Simulation summary

When GeIn2Te in I-42d, No. 122 is calculated with the relaxation of a second structure type (r2SCAN), the calculated Kohn–Sham gap of the α-NaFeO2-type polymorph is 0.00 eV.